First-principles data

r²SCAN+rVV10 run on β-Si₃N₄(0001) surface with 6.0 NH₂ groups and 6.0 NH groups per nm², etch step (*N)2(*NH)Si(CF3) + HCl(g) → (*N)2(*NH)SiCl + CHF3(g) (HCl replacing CF3), cell area 1.50 nm² finished: highest occupied energy level of the slab relative to vacuum after the reaction step and removal of any gaseous product = -4.51 eV, slab LUMO energy vs. vacuum after reaction, with any gas-phase product removed = -0.60 eV, shift in the out-of-plane dipole per cell relative to the pre-step surface (positive toward vacuum, after reaction and loss of any volatile product) = 0.10 e Å
r²SCAN+rVV10 run on OH-terminated amorphous HfO₂ (6.7 OH nm⁻²), full inhibitor layer of pyrrole (bound by pyrrole + OH* → C4H4N* + H2O), 1.19 nm² supercell, coverage of 3.3 molecules/nm² (remark: one patch of a glass that a learned potential made; the full layer is unfavourable at 200 °C and 100 Pa) finished: E_HOMO − E_vac of the slab = -5.22 eV, lowest unoccupied state of the slab, referenced to vacuum = -2.30 eV